First-principles data

Q: What does HSE06 give for Cu2CdSnSTe3 in Cm (at 2 GPa)?
A: The calculated bandgap is 0.87 eV.

Q: What does LDA give for B1 calcium oxide (shear strain of +3.6% between the [110] and [001] directions)?
A: The calculated bandgap is 3.30 eV.
In experiments on unstrained CaO (Fm-3m), the band gap is 7.0 eV.

Q: What does CAM-B3LYP give for hexagonal NaAlAsH in P63mc, no. 186 (lattice fixed to that of NaAlPH)?
A: The calculated bandgap is 5.39 eV.

Q: What does LDA+SOC give for rhombohedral SnGeSb2Se5 in R3m, no. 160?
A: The calculated bandgap is 0.00 eV.

Task: estimate the r2SCAN+D3(BJ) result for cubic KLiTa2O6 in Fm-3m, no. 225.
Answer: calculated bandgap 2.75 eV

Q: What does optPBE-vdW give for rhombohedral Hf2V3Co in R-3m, no. 166 (uniaxial strain ∥ [11-20]: -1%)?
A: The calculated bandgap is 0.00 eV.

Q: What does DD-PBE0 give for triclinic Cd2Mg3ZnTe6 in P1, no. 1?
A: The calculated bandgap is 2.50 eV.

Q: What does LDA give for tetragonal MgCu2Al3 in P4/mmm, no. 123?
A: The calculated bandgap is 0.00 eV.